Relaxed structures from a DFT study of interstitial O near the interface of amorphous Al2O3 on amorphous In3GaZn2O8

They can include metastable forms and reference structures, such as a clean host or a free molecule. Learned potentials proposed many of the starting structures, and made any amorphous part.

A periodic cell (Al52Ga10In30O159Zn20), relaxed in r2SCAN:
271
Lattice="11 0 0 0 11 0 0 0 26.1985" pbc="T T T"
O 7.541 9.476 0.249
O 0.338 10.066 0.208
In 8.247 3.518 0.403
In 2.558 3.747 0.646
O 5.55 7.168 0.646
Zn 6.941 0.238 0.818
Zn 3.606 0.335 0.782
O 9.226 5.183 1.023
Ga 5.735 5.274 1.057
In 3.47 7.455 1.108
In 9.396 9.105 1.084
O 5.978 3.19 1.159
O 1.317 7.731 1.162
O 3.856 5.219 1.424
In 0.09 6.028 1.423
Zn 0.052 2.421 1.623
O 9.185 2.237 1.717
O 3.274 9.672 1.746
O 3.296 2.036 1.916
Zn 1.338 9.712 1.96
O 1.04 3.979 2.272
O 5.851 0.108 2.435
O 9.445 7.492 2.417
O 0.866 0.789 2.562
O 8.854 10.517 2.576
Zn 8.46 5.726 2.729
In 5.335 2.118 2.798
O 6.526 5.628 2.769
O 3.933 7.263 3.174
Zn 4.125 5.187 3.425
Ga 10.33 0.093 3.505
Ga 2.342 1.54 3.471
Zn 8.873 2.724 3.541
O 0.571 6.512 3.62
O 0.247 9.439 3.639
In 4.284 9.455 3.576
O 7.162 1.965 3.944
O 9.441 4.5 4.024
Ga 10.194 7.734 4.127
O 4.711 3.523 4.208
O 6.153 8.922 4.22
In 7.267 10.697 4.153
O 3.55 0.373 4.281
In 0.649 4.437 4.319
Zn 2.312 7.123 4.299
O 10.042 1.492 4.612
In 6.417 6.885 4.582
O 2.658 5.289 4.83
O 1.77 2.579 4.881
O 8.542 7.124 5.018
O 2.943 8.723 5.229
Zn 1.175 9.491 5.388
In 6.315 2.882 5.628
O 8.837 10.153 5.584
O 6.854 4.996 5.695
O 10.844 8.095 5.91
O 6.345 0.486 5.989
Zn 4.317 0.508 6.05
In 8.964 4.984 6.074
In 3.139 3.885 6.196
O 0.115 4.849 6.311
O 5.153 6.927 6.276
In 9.162 1.03 6.483
Zn 1.169 1.587 6.505
O 4.522 2.38 6.619
O 8.128 2.942 6.749
In 8.876 8.399 6.85
O 1.157 10.658 6.877
Zn 0.389 6.566 7.083
In 3.88 8.255 7.125
Zn 5.858 5.475 7.326
O 10.608 2.017 7.489
O 4.301 10.304 7.617
O 2.125 2.816 7.727
O 9.358 6.421 7.67
O 1.784 7.767 7.868
O 7.162 8.733 7.986
In 6.441 10.755 8.002
O 4.159 4.722 8.078
Ga 0.915 9.466 8.228
O 8.368 0.541 8.4
In 3.991 2.549 8.704
In 7.784 2.752 8.847
O 10.165 9.146 8.818
O 5.944 1.698 8.916
O 6.818 4.82 8.93
In 0.379 2.986 9.102
O 4.375 8.026 9.231
Zn 8.64 5.572 9.262
O 9.443 3.824 9.703
Zn 2.263 7.519 9.821
O 1.826 9.642 9.84
In 3.963 10.114 9.848
In 6.549 8.138 9.897
O 3.263 1.085 10.028
In 4.806 5.217 10.05
In 9.24 0.032 10.213
O 6.087 10.181 10.224
Ga 10.128 8.013 10.346
O 10.85 1.287 10.359
O 1.859 3.679 10.376
O 8.471 7.157 10.437
O 0.503 6.854 10.543
Zn 1.494 0.417 10.664
O 4.641 3.261 10.707
Zn 5.968 1.707 10.925
O 7.952 1.657 10.884
O 3.193 6.326 11.055
O 5.967 6.512 11.184
Ga 3.027 2.696 11.567
O 9.719 9.422 11.555
In 1.447 5.279 11.781
In 9.212 2.968 11.853
O 3.778 9.549 11.982
Zn 7.788 6.369 12.154
O 2.111 1.232 12.346
In 4.449 7.493 12.337
O 10.845 4.021 12.373
O 7.892 4.506 12.563
Zn 5.587 10.369 12.645
O 5.279 1.245 12.655
O 6.263 8.564 12.703
O 2.909 4.047 12.824
O 10.004 1.441 13.262
Ga 9.959 8.877 13.341
O 0.754 8.462 13.438
Ga 0.809 1.472 13.588
In 2.508 9.66 13.61
O 8.673 7.404 13.665
O 0.949 5.72 13.911
O 3.298 7.597 14.015
Al 10.976 4.29 14.094
Ga 5.879 2.013 14.199
O 5.65 3.86 14.227
Al 7.483 4.213 14.264
Zn 3.829 4.461 14.366
O 7.688 2.425 14.451
O 1.281 0.012 14.619
In 7.097 8.643 14.589
O 6.323 10.582 14.636
O 0.935 2.94 14.69
Al 0.993 7.225 14.734
O 9.389 9.987 14.727
O 9.452 4.622 14.907
In 9.128 1.107 15.174
O 7.254 5.705 15.29
Al 9.025 6.322 15.368
O 10.384 7.581 15.46
O 3.057 9.441 15.706
O 5.215 1.598 15.937
O 4.062 5.806 15.863
Al 3.643 7.676 15.864
O 5.628 7.729 15.932
O 1.925 6.911 16.186
Al 9.808 9.065 16.242
Al 6.138 0.111 16.299
O 2.996 3.569 16.253
Al 5.789 5.885 16.348
Al 1.826 10.579 16.301
Al 1.233 2.672 16.438
O 8.089 8.615 16.538
O 10.393 2.079 16.627
Al 2.361 5.235 16.68
O 7.823 0.454 16.779
O 2.081 1.205 16.889
Al 4.516 2.901 16.948
O 0.269 9.831 16.962
O 0.639 4.303 17.05
O 5.705 4.212 17.205
O 9.342 6.329 17.152
Al 9.833 3.574 17.401
O 5.504 9.872 17.386
Al 6.592 8.306 17.47
O 8.903 5.098 17.747
O 8.043 2.935 17.824
O 3.83 7.786 17.848
O 6.63 6.429 17.945
Al 7.187 4.474 18.14
O 2.587 10.298 18.214
Al 7.92 1.269 18.343
Al 4.087 9.435 18.336
O 2.538 5.33 18.433
O 4.207 2.085 18.462
Al 2.554 1.179 18.723
Al 0.809 9.652 18.689
O 1.44 2.589 18.871
Al 2.688 6.992 18.94
Al 1.115 4.382 19.103
O 1.301 8.023 19.137
O 6.467 0.651 19.163
O 10.204 3.476 19.203
O 6.833 8.584 19.23
O 10.131 9.117 19.289
O 9.324 0.908 19.366
O 0.04 5.751 19.485
O 0.773 0.219 19.599
Al 10.894 1.864 19.581
Al 7.194 6.846 19.688
O 7.427 4.756 19.893
Al 9.411 5.04 19.932
Al 10.63 7.447 19.885
Al 5.071 1.592 19.972
O 8.897 6.809 20.053
O 4.52 9.399 20.131
Al 6.37 10.037 20.28
Al 9.466 10.381 20.274
O 3.352 0.92 20.401
O 3.398 6.823 20.544
O 1.841 4.333 20.913
O 5.901 6.445 20.866
O 5.88 2.873 20.988
O 7.953 10.249 21.076
O 0.421 1.919 21.32
Al 6.109 4.683 21.322
Al 4.796 7.812 21.291
O 5.557 0.402 21.386
Al 0.931 0.205 21.498
Al 3.784 10.527 21.482
O 9.803 4.646 21.627
Al 2.921 5.538 21.65
O 0.124 7.462 21.609
O 2.071 9.851 21.561
O 10.385 10.426 21.763
O 6.138 8.828 21.968
Al 1.363 3.124 22.101
O 4.341 4.62 22.221
Al 6.479 1.716 22.309
Al 1.669 8.175 22.389
Al 0.072 5.782 22.506
O 3.6 8.277 22.592
O 8.143 2.304 22.695
Al 7.527 9.6 22.659
O 7.151 4.877 22.837
O 1.851 6.33 22.806
O 2.749 2.432 23.018
Al 8.788 4.106 22.974
O 0.616 4.073 23.336
O 3.966 10.932 23.301
O 1.003 0.426 23.459
Al 4.123 3.431 23.522
O 8.937 8.909 23.486
Al 10.41 10 23.452
O 7.007 0.099 23.581
O 5.564 2.411 23.699
O 9.787 5.902 23.764
Al 2.639 0.878 23.896
O 0.708 8.811 23.867
O 4.959 6.429 24.13
Al 6.513 5.764 24.25
Al 4.103 7.904 24.221
Al 8.511 1.502 24.263
Al 9.205 7.384 24.427
Al 5.39 10.799 24.36
O 9.806 0.328 24.581
O 9.315 3.369 24.604
O 5.346 9.096 24.828
O 7.513 7.115 24.859
Al 0.045 3.86 24.965
O 3.985 3.398 25.307
Al 0.514 0.61 25.365
O 2.779 8.05 25.357
O 2.335 0.63 25.574
Al 5.662 2.589 25.601
O 6.569 4.605 25.589
Al 0.985 8.407 25.628
O 7.438 1.786 25.663
O 5.167 0.765 25.838
O 10.227 7.768 25.808
Al 6.51 8.213 25.84
O 0.437 2.338 25.861
O 0.996 4.96 25.973

A periodic cell (Al52Ga10In30O159Zn20), relaxed in r2SCAN:
271
Lattice="11 0 0 0 11 0 0 0 26.1985" pbc="T T T"
O 0.344 10.07 0.209
O 7.542 9.479 0.252
In 8.245 3.526 0.409
In 2.558 3.745 0.65
O 5.544 7.168 0.639
Zn 6.952 0.247 0.821
Zn 3.621 0.336 0.789
O 9.228 5.191 1.02
Ga 5.732 5.275 1.057
In 3.468 7.456 1.107
In 9.397 9.111 1.089
O 5.982 3.199 1.16
O 1.318 7.734 1.164
O 3.855 5.22 1.423
In 0.094 6.031 1.435
Zn 0.051 2.424 1.631
O 9.184 2.242 1.717
O 3.278 9.672 1.745
O 3.299 2.039 1.918
Zn 1.342 9.72 1.96
O 1.041 3.98 2.277
O 5.851 0.115 2.429
O 9.443 7.497 2.418
O 0.866 0.79 2.562
O 8.851 10.527 2.569
Zn 8.459 5.732 2.728
In 5.335 2.124 2.798
O 6.527 5.633 2.764
O 3.93 7.261 3.173
Zn 4.12 5.19 3.425
Ga 10.327 0.095 3.506
Ga 2.342 1.542 3.47
Zn 8.87 2.731 3.541
O 0.566 6.513 3.624
O 0.242 9.441 3.633
In 4.28 9.453 3.579
O 7.162 1.969 3.943
O 9.439 4.506 4.023
Ga 10.189 7.737 4.129
In 7.262 10.699 4.149
O 4.71 3.529 4.206
O 6.152 8.921 4.209
O 3.547 0.372 4.276
In 0.646 4.435 4.324
Zn 2.308 7.122 4.299
O 10.044 1.501 4.606
In 6.413 6.886 4.58
O 2.653 5.29 4.83
O 1.77 2.58 4.879
O 8.538 7.128 5.017
O 2.939 8.722 5.224
Zn 1.173 9.493 5.379
In 6.312 2.883 5.628
O 8.84 10.155 5.569
O 6.85 4.998 5.691
O 10.842 8.099 5.908
Zn 4.308 0.506 6.048
O 6.339 0.485 5.979
In 8.958 4.989 6.073
In 3.142 3.89 6.195
O 0.11 4.844 6.315
O 5.142 6.926 6.269
In 9.156 1.035 6.471
Zn 1.171 1.584 6.502
O 4.518 2.378 6.612
O 8.127 2.947 6.742
In 8.872 8.405 6.85
O 1.167 10.656 6.867
Zn 0.384 6.566 7.077
In 3.877 8.259 7.123
Zn 5.853 5.48 7.323
O 10.61 1.995 7.492
O 4.291 10.304 7.611
O 2.122 2.821 7.717
O 9.358 6.426 7.663
O 1.779 7.761 7.864
O 7.149 8.728 7.976
In 6.426 10.751 7.995
O 4.167 4.715 8.081
Ga 0.918 9.465 8.217
O 8.356 0.536 8.374
In 3.989 2.547 8.699
In 7.771 2.758 8.84
O 10.166 9.157 8.813
O 5.941 1.695 8.903
O 6.826 4.824 8.919
In 0.378 3.005 9.084
O 4.359 8.032 9.23
Zn 8.641 5.59 9.264
O 9.437 3.832 9.682
Zn 2.283 7.509 9.81
O 1.812 9.648 9.832
In 6.545 8.143 9.896
In 3.948 10.108 9.866
O 3.258 1.079 10.007
In 4.838 5.194 10.059
In 9.268 0.041 10.163
O 6.071 10.186 10.208
O 1.871 3.698 10.348
O 10.845 1.327 10.357
O 8.494 7.196 10.415
Ga 10.152 8.046 10.366
Zn 1.483 0.427 10.649
O 0.527 6.887 10.583
O 4.655 3.237 10.71
Zn 5.957 1.626 10.913
O 7.945 1.636 10.858
O 3.206 6.302 11.041
O 5.993 6.513 11.17
O 9.845 9.508 11.545
Ga 3.027 2.708 11.551
In 9.21 2.933 11.82
In 1.445 5.269 11.769
O 3.712 9.523 11.997
Zn 7.853 6.396 12.155
O 2.099 1.262 12.309
O 10.85 3.962 12.337
In 4.439 7.468 12.327
O 7.891 4.508 12.516
O 5.256 1.2 12.656
O 6.195 8.546 12.739
Zn 5.526 10.329 12.735
O 2.908 4.055 12.814
O 10.006 1.391 13.266
Ga 9.916 8.983 13.349
O 8.689 7.584 13.496
Ga 0.818 1.464 13.565
O 0.641 8.443 13.708
In 2.464 9.566 13.657
O 0.899 5.667 13.879
O 3.298 7.566 14.015
Al 10.936 4.232 14.054
Ga 5.866 1.957 14.197
O 5.635 3.811 14.203
Al 7.455 4.156 14.192
O 7.672 2.363 14.41
Zn 3.815 4.421 14.374
O 1.331 0.033 14.603
In 7.135 8.551 14.595
O 0.929 2.925 14.681
O 6.377 10.534 14.653
Al 0.891 7.092 14.806
O 9.385 4.433 14.865
O 9.45 9.939 14.886
In 9.143 1.092 15.186
O 7.219 5.657 15.278
O 10.227 6.992 15.642
O 3.014 9.419 15.751
O 4.04 5.78 15.875
Al 8.903 5.818 15.852
Al 3.62 7.662 15.859
O 5.586 7.695 15.923
O 5.253 1.562 15.958
O 3.018 3.55 16.244
O 1.914 6.871 16.186
Al 6.177 0.066 16.307
Al 1.812 10.623 16.305
Al 1.214 2.675 16.426
Al 5.752 5.862 16.364
Al 9.691 9.207 16.549
O 10.389 2.088 16.642
O 7.995 8.577 16.581
Al 2.381 5.206 16.697
O 7.877 0.372 16.822
O 2.101 1.242 16.905
Al 4.538 2.877 16.947
O 10.391 7.606 16.987
O 0.24 10.058 17.029
O 0.661 4.304 17.06
O 5.73 4.192 17.199
Al 9.77 3.54 17.442
O 8.861 5.102 17.447
O 5.47 9.867 17.386
Al 6.494 8.289 17.476
O 8.02 2.864 17.85
O 6.62 6.426 17.927
O 3.823 7.792 17.861
Al 7.251 4.447 18.1
Al 4.062 9.449 18.349
O 2.587 10.344 18.251
Al 7.913 1.22 18.376
O 2.549 5.337 18.45
O 4.216 2.105 18.479
Al 2.566 1.216 18.74
Al 0.827 9.713 18.705
O 1.423 2.601 18.92
Al 2.678 7.005 18.951
Al 1.116 4.397 19.095
O 6.449 0.617 19.167
O 10.17 3.509 19.212
O 1.316 8.075 19.161
O 6.79 8.566 19.235
O 10.117 9.149 19.254
O 9.317 0.924 19.41
O 0.039 5.77 19.46
Al 10.88 1.887 19.622
O 0.754 0.24 19.661
Al 7.195 6.835 19.664
O 7.487 4.781 19.849
Al 10.646 7.473 19.855
Al 5.079 1.593 19.982
Al 9.427 5.071 19.974
O 8.909 6.837 20.005
O 4.507 9.409 20.145
Al 6.36 10.022 20.29
Al 9.48 10.391 20.297
O 3.361 0.943 20.42
O 3.401 6.828 20.549
O 1.824 4.359 20.926
O 5.909 6.433 20.854
O 5.914 2.881 20.977
O 7.955 10.228 21.071
Al 6.117 4.684 21.319
Al 4.801 7.812 21.288
O 5.567 0.41 21.399
O 0.391 1.944 21.364
Al 0.919 0.227 21.539
Al 3.78 10.538 21.493
O 9.816 4.669 21.648
O 0.129 7.47 21.594
O 2.066 9.875 21.584
Al 2.923 5.549 21.658
O 10.379 10.425 21.793
O 6.139 8.822 21.971
Al 1.361 3.145 22.117
O 4.344 4.618 22.213
Al 6.493 1.721 22.315
Al 1.67 8.194 22.388
Al 0.085 5.803 22.523
O 3.603 8.291 22.589
O 8.155 2.315 22.704
Al 7.527 9.6 22.662
O 7.16 4.886 22.831
O 1.857 6.352 22.815
O 2.748 2.443 23.024
Al 8.798 4.12 22.991
O 3.97 10.945 23.31
O 0.627 4.097 23.355
O 1.008 0.44 23.48
Al 4.126 3.438 23.523
O 8.928 8.908 23.5
Al 10.398 9.995 23.478
O 7.014 0.104 23.582
O 5.571 2.423 23.695
O 9.787 5.912 23.774
Al 2.647 0.892 23.911
O 0.704 8.813 23.871
O 4.957 6.435 24.111
Al 6.51 5.768 24.246
Al 4.103 7.912 24.218
Al 8.521 1.512 24.271
Al 9.199 7.387 24.443
Al 5.397 10.806 24.363
O 9.808 0.332 24.597
O 9.323 3.379 24.614
O 5.35 9.1 24.827
O 7.508 7.113 24.867
Al 0.051 3.871 24.98
O 3.987 3.402 25.307
Al 0.523 0.618 25.374
O 2.781 8.055 25.356
O 2.344 0.643 25.588
Al 5.667 2.599 25.599
O 6.563 4.604 25.58
Al 0.987 8.409 25.633
O 7.442 1.795 25.665
O 5.174 0.774 25.837
O 10.227 7.776 25.815
Al 6.508 8.218 25.845
O 0.444 2.347 25.869
O 1.002 4.971 25.985

A periodic cell (Al52Ga10In30O159Zn20), relaxed in r2SCAN:
271
Lattice="11 0 0 0 11 0 0 0 26.1985" pbc="T T T"
O 0.351 10.066 0.209
O 7.544 9.474 0.254
In 8.24 3.523 0.417
O 5.544 7.162 0.637
In 2.558 3.743 0.65
Zn 6.958 0.244 0.827
Zn 3.625 0.337 0.798
O 9.23 5.188 1.015
Ga 5.731 5.27 1.057
In 3.47 7.454 1.109
In 9.399 9.11 1.094
O 5.983 3.194 1.162
O 1.321 7.731 1.167
O 3.854 5.218 1.423
In 0.096 6.028 1.441
Zn 0.05 2.425 1.636
O 9.183 2.242 1.722
O 3.279 9.671 1.746
O 3.298 2.043 1.919
Zn 1.344 9.721 1.962
O 1.04 3.982 2.28
O 5.851 0.117 2.429
O 9.443 7.494 2.419
O 0.866 0.792 2.564
O 8.85 10.531 2.568
Zn 8.46 5.733 2.723
In 5.333 2.125 2.803
O 6.529 5.633 2.761
O 3.936 7.261 3.174
Zn 4.121 5.194 3.425
Ga 10.324 0.099 3.508
Ga 2.34 1.546 3.472
Zn 8.869 2.736 3.545
O 0.567 6.516 3.626
O 0.238 9.443 3.627
In 4.284 9.457 3.579
O 7.162 1.973 3.943
O 9.44 4.513 4.022
Ga 10.188 7.739 4.131
O 4.711 3.534 4.207
O 6.156 8.925 4.205
In 7.263 10.704 4.152
O 3.554 0.38 4.271
In 0.646 4.438 4.328
Zn 2.31 7.128 4.298
O 10.046 1.508 4.606
In 6.414 6.89 4.577
O 2.652 5.296 4.828
O 1.772 2.586 4.88
O 8.537 7.135 5.019
O 2.943 8.728 5.218
Zn 1.175 9.496 5.369
In 6.314 2.888 5.629
O 8.845 10.165 5.567
O 6.848 5.004 5.687
O 10.844 8.107 5.904
Zn 4.306 0.512 6.046
O 6.339 0.491 5.98
In 8.957 5.001 6.071
In 3.149 3.899 6.192
O 0.108 4.849 6.318
O 5.144 6.937 6.266
In 9.161 1.045 6.473
Zn 1.177 1.593 6.506
O 4.519 2.383 6.61
O 8.133 2.956 6.739
In 8.873 8.419 6.855
O 1.175 10.666 6.85
Zn 0.384 6.575 7.074
In 3.879 8.268 7.123
Zn 5.856 5.492 7.32
O 10.617 1.99 7.504
O 4.287 10.313 7.607
O 2.123 2.841 7.715
O 9.359 6.438 7.657
O 1.782 7.772 7.856
O 7.148 8.742 7.983
In 6.421 10.763 7.998
O 4.169 4.726 8.074
Ga 0.918 9.478 8.202
O 8.352 0.549 8.373
In 3.991 2.556 8.695
In 7.769 2.775 8.837
O 10.163 9.166 8.785
O 5.94 1.71 8.901
O 6.826 4.833 8.914
In 0.384 3.037 9.075
O 4.354 8.047 9.233
Zn 8.636 5.611 9.257
O 9.439 3.856 9.671
Zn 2.279 7.521 9.803
O 1.797 9.67 9.821
In 6.545 8.168 9.91
In 3.931 10.123 9.862
O 3.243 1.095 9.992
In 4.833 5.205 10.052
In 9.27 0.076 10.16
O 6.053 10.21 10.204
Ga 10.154 8.068 10.347
O 10.842 1.369 10.365
O 1.852 3.736 10.36
O 8.497 7.215 10.406
Zn 1.473 0.446 10.646
O 0.527 6.914 10.581
O 4.647 3.249 10.706
Zn 5.956 1.642 10.915
O 7.944 1.669 10.855
O 3.203 6.314 11.034
O 5.997 6.517 11.16
Ga 3.01 2.739 11.541
O 9.862 9.539 11.518
In 9.235 2.969 11.794
In 1.441 5.316 11.805
O 3.672 9.528 11.992
Zn 7.859 6.397 12.139
O 2.103 1.285 12.302
In 4.438 7.481 12.302
O 10.82 4.059 12.353
O 7.877 4.513 12.514
O 5.237 1.197 12.648
O 6.183 8.575 12.698
Zn 5.488 10.334 12.716
O 2.899 4.074 12.811
O 10.024 1.454 13.237
Ga 9.905 9.005 13.319
O 8.646 7.643 13.442
Ga 0.832 1.474 13.564
O 0.608 8.417 13.71
In 2.434 9.521 13.67
O 0.937 5.689 13.941
O 3.368 7.581 14.022
Al 10.942 4.267 14.078
Ga 5.831 1.92 14.207
O 5.6 3.773 14.193
Al 7.404 4.129 14.166
O 7.634 2.346 14.395
Zn 3.804 4.438 14.368
O 1.309 0.025 14.602
In 7.104 8.548 14.571
O 0.93 2.935 14.681
O 6.339 10.52 14.667
O 9.378 10.04 14.79
O 9.371 4.375 14.895
Al 0.792 7.115 14.911
In 9.153 1.17 15.145
O 7.178 5.598 15.284
O 10.118 6.839 15.554
O 2.956 9.387 15.773
Al 8.829 5.725 15.89
O 4.054 5.753 15.881
Al 3.613 7.638 15.86
O 5.601 7.678 15.931
O 5.279 1.546 15.991
O 1.937 6.824 16.194
Al 6.199 0.046 16.324
O 3.017 3.524 16.255
Al 1.774 10.613 16.313
Al 1.22 2.662 16.421
Al 5.745 5.841 16.393
O 10.627 7.922 16.412
Al 9.601 9.392 16.456
O 10.395 2.072 16.639
O 8.028 8.536 16.579
Al 2.395 5.179 16.702
O 7.941 0.294 16.827
O 2.092 1.226 16.915
Al 4.533 2.855 16.964
O 0.657 4.276 17.083
O 0.174 10.12 17.072
O 5.72 4.17 17.236
O 5.476 9.846 17.389
Al 9.785 3.518 17.455
O 8.851 5.073 17.499
Al 6.511 8.274 17.474
O 8.022 2.821 17.833
O 6.628 6.412 17.933
O 3.829 7.773 17.863
Al 7.242 4.391 18.131
Al 4.053 9.433 18.342
O 2.568 10.321 18.26
Al 7.933 1.181 18.378
O 4.207 2.076 18.491
O 2.554 5.314 18.458
Al 0.798 9.703 18.721
Al 2.554 1.192 18.756
O 1.424 2.585 18.947
Al 2.67 6.99 18.942
Al 1.115 4.383 19.098
O 1.295 8.049 19.128
O 6.455 0.599 19.157
O 10.162 3.486 19.227
O 6.802 8.555 19.234
O 10.116 9.13 19.305
O 9.323 0.907 19.428
O 0.024 5.761 19.434
Al 10.883 1.873 19.648
O 0.755 0.228 19.686
Al 7.191 6.822 19.668
O 7.483 4.749 19.868
Al 10.644 7.46 19.878
Al 5.077 1.569 19.989
Al 9.423 5.053 19.977
O 8.904 6.817 20.012
O 4.508 9.392 20.14
Al 6.361 10.003 20.292
Al 9.479 10.38 20.326
O 3.357 0.92 20.433
O 3.384 6.825 20.55
O 5.898 6.414 20.844
O 1.806 4.363 20.937
O 5.91 2.86 20.982
O 7.95 10.221 21.084
Al 6.112 4.666 21.322
Al 4.796 7.798 21.282
O 5.568 0.389 21.396
O 0.388 1.933 21.387
Al 3.776 10.513 21.5
Al 0.921 0.215 21.562
O 0.14 7.444 21.603
O 2.059 9.854 21.592
O 9.821 4.661 21.653
Al 2.92 5.544 21.662
O 10.376 10.423 21.819
O 6.143 8.799 21.966
Al 1.361 3.138 22.126
O 4.341 4.607 22.208
Al 6.494 1.7 22.322
Al 1.674 8.181 22.401
Al 0.094 5.785 22.539
O 3.61 8.287 22.59
O 8.155 2.304 22.707
Al 7.519 9.587 22.67
O 7.159 4.878 22.831
O 1.867 6.343 22.834
O 2.751 2.439 23.027
Al 8.796 4.109 22.99
O 3.971 10.936 23.315
O 0.63 4.09 23.366
O 1.018 0.431 23.493
Al 4.129 3.433 23.525
O 8.922 8.897 23.511
Al 10.391 9.982 23.498
O 7.005 0.094 23.581
O 5.572 2.415 23.697
O 9.792 5.901 23.784
Al 2.655 0.891 23.92
O 0.701 8.801 23.877
O 4.956 6.422 24.108
Al 6.51 5.759 24.248
Al 4.107 7.901 24.219
Al 8.534 1.519 24.28
Al 5.395 10.797 24.371
Al 9.2 7.375 24.452
O 9.811 0.329 24.607
O 9.322 3.369 24.614
O 5.355 9.09 24.826
O 7.508 7.102 24.872
Al 0.047 3.87 24.988
O 3.989 3.398 25.308
Al 0.529 0.616 25.38
O 2.784 8.052 25.356
O 2.349 0.65 25.598
Al 5.668 2.593 25.601
O 6.563 4.596 25.581
Al 0.99 8.403 25.638
O 7.444 1.789 25.667
O 5.176 0.768 25.841
O 10.227 7.773 25.822
Al 6.512 8.212 25.849
O 0.443 2.346 25.874
O 1.002 4.97 25.988
